Task: estimate the PET-OMat-S (machine-learned potential) result for a $\mathrm{He_{i}}$ (q = 0) center in beryllia (BeO) (P6$_{3}$/m, #176) (36-site supercell, μ_Be at the Be-rich limit).
Answer: E$_{form}$ 0.26 eV

Q: What does HSE06 hybrid DFT give for a $\mathrm{V_{In}}$ (q = 0) center (site 1 of 2) in As6 B1 Ga3 In2 (Pmm2, #25) (supercell size: 24 atoms, reference: pure elements) (remark: doubtful: it includes the strain energy of another functional's geometry)?
A: The E$_{form}$ is 3.05 eV.

Task: estimate the DFT (PBEsol) result for a $\mathrm{V_{Ir}}$ (q = 0) center in As1 Ir1 Te1 (Pmn2$_{1}$, #31) (supercell size: 24 atoms, reference: pure elements).
Answer: E$_{form}$ 2.95 eV

Task: estimate the PET-OMat-S (machine-learned potential) result for a neutral N interstitial in Cr2NbMoN4 (P3m1) (32-atom cell, from the pure elements).
Answer: E$_{form}$ 2.30 eV

Q: What does vdW-DF2 give for a $\mathrm{V_{Pu}}$ (q = 0) center in Pu1 Rh3 (Pm$\bar{3}$m, #221) (32-site supercell, μ_Pu at the Pu-rich limit) (remark: doubtful: it includes the strain energy of another functional's geometry)?
A: The E$_{form}$ is -8.81 eV.

Task: estimate the LAK result for a neutral Ar interstitial in Zr3SnTe8 (P63mc) (24-atom cell, from the pure elements) (remark: doubtful: it includes the strain energy of another functional's geometry).
Answer: E$_{form}$ 1.96 eV

Task: estimate the DFT (PBEsol) result for a $\mathrm{V_{Ca}}$ (q = 0) center (7-fold site) in Bi3 Ca5 O12 (P$\bar{6}$2m, #189) (supercell size: 40 atoms, reference: pure elements).
Answer: E$_{form}$ 6.19 eV

Q: What does rVV10 give for a $\mathrm{V_{Se}}$ (q = 0) center (site 3 of 3) in Cl6 I1 Se6 W1 (P$\bar{1}$, #2) (supercell size: 28 atoms, reference: pure elements)?
A: The E$_{form}$ is 0.40 eV.

Task: estimate the PET-OMat-S (machine-learned potential) result for a $\mathrm{V_{Ca}}$ (q = 0) center (next to 3 Al, 6 Ca and 5 Mg) in Al1 Ca3 Mg2 (Cmmm, #65) (supercell size: 36 atoms, reference: pure elements).
Answer: E$_{form}$ 1.40 eV

Task: estimate the PBEsol+D3(BJ) result for a $\mathrm{V_{Te}}$ (q = 0) center (next to 3 Hg and 1 Zn) in Hg1 S1 Te2 Zn2 (P3m1, #156) (supercell size: 24 atoms, reference: pure elements) (remark: doubtful: it includes the strain energy of another functional's geometry).
Answer: E$_{form}$ 1.51 eV

Task: estimate the vdW-DF-cx result for a $\mathrm{N_{i}}$ (q = 0) center in Ca2 Pt3 Zn1 (R$\bar{3}$m, #166) (supercell size: 24 atoms, reference: pure elements) (remark: doubtful: it includes the strain energy of another functional's geometry).
Answer: E$_{form}$ 1.20 eV

Task: estimate the r2SCAN+rVV10 result for a $\mathrm{Ca_{Pd}}$ (q = 0) center in Ca1 Ga2 Ge1 Pd1 (I4mm, #107) (supercell size: 25 atoms, reference: pure elements).
Answer: E$_{form}$ 2.71 eV

Task: estimate the r2SCAN+SOC result for a $\mathrm{Pt_{Cu}}$ (q = 0) center (next to 3 Cu and 9 Pt) in Cu1 Pt2 (P3m1, #156) (36-site supercell, μ_Pt at the Pt-rich limit) (remark: doubtful: it includes the strain energy of another functional's geometry).
Answer: E$_{form}$ -0.10 eV

Q: What does DFT-LDA give for a $\mathrm{Ba_{Mg}}$ (q = 0) center in Ba3 Mg2 Zn1 (P4/mmm, #123) (supercell size: 24 atoms, reference: pure elements) (remark: doubtful: it includes the strain energy of another functional's geometry)?
A: The E$_{form}$ is 0.08 eV.

Q: What does SOGGA give for a $\mathrm{V_{Se}}$ (q = 0) center in ordered ScSe$_{0.5}$S$_{0.5}$ (P6$_{3}$/mmc, #194) (supercell size: 32 atoms, reference: pure elements) (remark: doubtful: it includes the strain energy of another functional's geometry)?
A: The E$_{form}$ is 4.27 eV.

Q: What does HSE06 hybrid DFT give for a neutral Cu-on-Zn antisite (5-fold site) in Ca2Cu4Zn3Al (P-4m2) (30-atom cell, from the pure elements) (remark: doubtful: it includes the strain energy of another functional's geometry)?
A: The E$_{form}$ is 0.28 eV.

Q: What does AM05 give for a $\mathrm{Cd_{i}}$ (q = 0) center in ordered Cd$_{0.25}$Zn$_{0.75}$S$_{0.5}$Te$_{0.5}$ (Pm, #6) (supercell size: 32 atoms, reference: pure elements) (remark: doubtful: it includes the strain energy of another functional's geometry)?
A: The E$_{form}$ is 2.16 eV.

Task: estimate the HSE06 hybrid DFT result for a $\mathrm{Zn_{Ga}}$ (q = 0) center in Ag3 Ga1 Mg1 Zn1 (P2$_{1}$/m, #11) (supercell size: 36 atoms, reference: pure elements) (remark: doubtful: it includes the strain energy of another functional's geometry).
Answer: E$_{form}$ 0.02 eV

Q: What does r2SCAN meta-GGA give for a $\mathrm{V_{Ga}}$ (q = 0) center (8-fold site) in Au6 Ga4 Sr1 (P$\bar{6}$m2, #187) (supercell size: 33 atoms, reference: pure elements)?
A: The E$_{form}$ is 0.97 eV.

Q: What does r2SCAN+SOC give for a $\mathrm{H_{i}}$ (q = 0) center in Pd1 Pt2 Ti2 (P4/mbm, #127) (supercell size: 30 atoms, reference: pure elements) (remark: doubtful: it includes the strain energy of another functional's geometry)?
A: The E$_{form}$ is 0.08 eV.

Task: estimate the rVV10 result for a $\mathrm{Ge_{Se}}$ (q = 0) center in Ge1 Pt1 S2 Se1 (C2/m, #12) (supercell size: 30 atoms, reference: pure elements).
Answer: E$_{form}$ 1.34 eV

Q: What does DFT (PBEsol) give for a $\mathrm{V_{Mg}}$ (q = 0) center (site 2 of 2) in Au1 Mg2 (Pnma, #62) (24-site supercell, μ_Mg at the Mg-rich limit)?
A: The E$_{form}$ is 1.27 eV.

Task: estimate the DFT (PBEsol) result for a $\mathrm{V_{Bi}}$ (q = 0) center (site 2 of 3) in Bi8 La4 Zn3 (Fmm2, #42) (supercell size: 30 atoms, reference: pure elements) (remark: doubtful).
Answer: E$_{form}$ 1.59 eV

Task: estimate the r2SCAN meta-GGA result for a neutral vanadium-on-Fe antisite defect in Fe1 Ga1 V2 (Ama2, #40) (supercell size: 32 atoms, reference: pure elements).
Answer: E$_{form}$ -0.43 eV